Crystal	Space group	Case	Theory	Remark	Result
HfO2/SiO2/strained-Si0.5Ge0.5(001) stack (Si in-plane lattice parameter)	-	Si atom (bonded to 4 O at 1.60 to 1.68 Å; 2.6 Å into the amorphous SiO2 from the SiO2/HfO2 interface nearest the channel's lower face) in a stack	HSE06 ΔSCF	atoms' shifts narrowly missed their lab check; one small model of the interface; the alloy is an ordered stand-in; the frozen core made Si's shifts 12% too large in test molecules; includes this model's interface dipole	core-level Si 2p binding-energy shift (relative to the mean line inside the Si0.5Ge0.5) 4.60 eV
Al3Ru2	I4/mmm, tetragonal	F bound to the Al vacancy, the lowest of the inequivalent Al sites, F next to 4 Al and 1 Ru, including the vacancy's formation, F taken from HF with release of H2, removed Al referred to the pure element	RPBE on rescaled r²SCAN geometries	not checked against measurements	solution energy (without zero-point energy) 4.05 eV; solution energy (with zero-point energy from r2SCAN) 3.98 eV
clean (111) surface of rhodium	-	surface Rh atom (bonded to 9 Rh, and to C of the adsorbate; 0.1 Å above the adsorbate-free surface's top heavy atom; one of 2 alike) beside intact adsorbed CF2, coverage 1.01 per nm²	r²SCAN on r²SCAN+rVV10 geometries	-	Bader charge of Rh (ground state) 0.04 e; Bader charge of Rh (with the core hole, counting its charge) -0.08 e
gas-phase ion-pair formation e⁻ + YMeCl2 → YMeCl⁺ + Cl⁻ + e⁻	-	-	ωB97M-V//ωB97X-D3(BJ)	not checked against measurements	thermochemical threshold energy at 0 K 7.93 eV
H_i in a-In-Zn-O (In:Zn = 1:1)	-	charge +1, as a hydroxyl whose O is bonded to Zn at 1.90 Å, Zn at 2.03 Å, In at 2.35 Å, with the next O 1.71 Å from H	r²SCAN	a learned potential made the glass; this method's wavenumbers just missed their lab check	harmonic O-H stretch wavenumber 2985 cm-1; O-H bond length 1.002 Å; Bader charge of H 0.63 e
HF-induced scission of the Si–O linkage of Si(OH)3-OH in the aqueous phase	-	no further explicit waters, etchant at 1 mol/L, associative path	r²SCAN-D4/SMD//B3LYP-D4	this method missed its lab check	Gibbs energy barrier at 25 °C (largest rise from the reactants or any minimum reached first) 88.3 kJ/mol; log10 of the Eyring rate per bond in s⁻¹ (25 °C, 1 mol/L of etchant) -2.7
the second transition state in the aqueous cleavage of the Zr-N bond of ZrF3-NHZr(OH)3 (a cluster model of the oxidised surface of a nitride of Zr) by HF with H3O⁺	-	3 further explicit waters, etchant at 1 mol/L, its parts already together, a path on which the metal first binds the new group; at this point: Zr-N breaks and H transfer	B3LYP-D4/C-PCM	-	Zr-N distance (bond to the leaving group) 3.402 Å; magnitude of the imaginary frequency 31 cm-1
PH3 adsorbed on hydroxylated wurtzite ZnO(10-10), with 3.0 terminal OH, 3.0 bridging OH and 3.0 H2O per nm²	-	coverage 0.75 per nm², intact	r²SCAN+rVV10	not checked against measurements	adsorption energy (negative if bound) -0.34 eV
the gas-phase reaction Ru(iPr-amd)2(CO)2 + H2 → RuH(iPr-amd)(CO)2 + HiPr-amd	-	iPr-amd: N,N'-diisopropylacetamidinato	PBE0-D3(BJ)	not checked against measurements	reaction enthalpy at 298 K 58.2 kJ/mol; reaction entropy at 298 K and 1 bar 118 J/(mol K)
atomic Cl adsorbed on α-cristobalite SiO2(101) with 2.4 OSiMe3 and 2.4 OH per nm²	-	coverage 0.61 per nm², reacted: on 1 Si, CH3 came loose from the slab, and in the surface 1 Si-C bond opened	rev-vdW-DF2//r²SCAN+rVV10	not checked against measurements; one of several forms of this termination; other products may be lower	reactive adsorption energy from the gas (negative if exothermic) -1.27 eV
polar o-ZrO2 with 3.12% of the cations replaced by Ca and 1.56% of the O sites left vacant as compensation	-	(001) film at 0% biaxial strain, one quasi-random Zr31CaO63 cell, single domain, axis 1 the long one and 3 along the polarization as counted from fluorite	r²SCAN	not checked against measurements	elastic constant C44 81 GPa; elastic constant C55 75 GPa; elastic constant C66 109 GPa
regular As-As bond near the Al2O3/As-terminated In0.5Ga0.5As(001) interface	-	1.2 Å into the In0.5Ga0.5As from interface 1, the upper As-terminated (001) face of In0.5Ga0.5As against Al2O3, total charge 0, reaction: among the atoms of As-As + H2O, a step that breaks As-Al and O-H and forms As-H	RPBE	one path at one site in one model; a more direct path may be much lower; not checked against measurements	forward barrier 0.46 eV; reverse barrier 0.98 eV
hafnium dodecaboride	Fm-3m, cubic	-	rev-vdW-DF2	-	highest phonon frequency, without LO-TO splitting 1101 cm-1; zero-point energy 0.116 eV/atom; vibrational entropy at 298 K per mole of formula units 135.8 J/(mol K)
sinoite (disilicon dinitride oxide)	-	(H_i + Al_Si) complex, charge +1, spin 1/2, about C1 symmetry, nucleus: Si with 1 O at 1.61 Å and 3 N at 1.70 to 1.77 Å, 1.77 Å from the atom with the most spin	r²SCAN on HSE06 geometries	-	net spin on the atom (in its Voronoi cell) -0.006 electrons
non-crystalline Si3N4 with 4.3 surface NH2 and 4.3 surface NH per square nanometer	-	reaction Ru(dmbd)(CO)3 → RuC9H10O3(NH2)* (in which the surface's Si-N bond parts, with what it took from the surface in brackets; Ru(dmbd)(CO)3 = tricarbonyl(2,3-dimethylbutadiene)ruthenium) at a full inhibitor layer of butanal (bound by butanal → C4H8O*; 0.9 per nm²), 1.16 nm² cell, gas at 10 Pa	transition-state theory on rev-vdW-DF2//r²SCAN+rVV10	not checked against measurements; its edge-sharing tetrahedra may be unusually reactive; one patch of a glass that a learned potential made; the slab has a lower form; with estimated vibrations	log10 of the rate constant of the reaction from the adsorbed state in s⁻¹ (250 °C) -1.2
gallium nitride	-	(V_Ga + Sc_Ga) complex, net spin 2 μB at charge +1 and 3 μB at charge 0	DD-r²SCAN	may be a broken-symmetry spin state; the spin is unsure; the pair isn't bound at some charges; such values missed their lab check	emission width at 0 K (electron capture at charge +1) 0.32 eV